First-principles data

formula; space group; method; result
Pt6HfSc; P4/mmm, no. 123; r²SCAN; "DOS at the Fermi level (SOC included) 0.48 per eV per atom; spin-orbit-corrected cohesive energy E_coh 6.24 eV atom⁻¹"
CrMoW; I4mm, no. 107; r²SCAN; DOS at the Fermi level (SOC included) 0.48 per eV per atom
AlIr2ZrSr; I-4m2, no. 119; r²SCAN; DOS at the Fermi level (SOC included) 0.52 per eV per atom
IrNi3Ca2Sb4; P-4m2, no. 115; r²SCAN; DOS at the Fermi level (SOC included) 0.61 per eV per atom
Mn2TaTi; P4/mmm, no. 123; r²SCAN; "DOS at the Fermi level (SOC included) 0.53 per eV per atom; spin-orbit-corrected cohesive energy E_coh 4.78 eV atom⁻¹"
Au3Ag7; C2/m, no. 12; r²SCAN; DOS at the Fermi level (SOC included) 0.25 per eV per atom
AgPt6B3; Cm, no. 8; r²SCAN; DOS at the Fermi level (SOC included) 0.33 per eV per atom
PtBa8As2; C2/m, no. 12; r²SCAN; DOS at the Fermi level (SOC included) 0.68 per eV per atom
TiCo2Te3; P21/m, no. 11; r2SCAN+rVV10; DOS at the Fermi level (SOC included) 0.36 per eV per atom
TaAlB4; P6/mmm; r²SCAN; "DOS at the Fermi level (SOC included) 0.12 per eV per atom; spin-orbit-corrected cohesive energy E_coh 6.36 eV atom⁻¹"
HfScN2; P63/mmc, no. 194; r²SCAN; "DOS at the Fermi level (SOC included) 0.27 per eV per atom; spin-orbit-corrected cohesive energy E_coh 6.93 eV atom⁻¹"
Sn2AgMgSr; I-4m2, no. 119; r²SCAN; DOS at the Fermi level (SOC included) 0.22 per eV per atom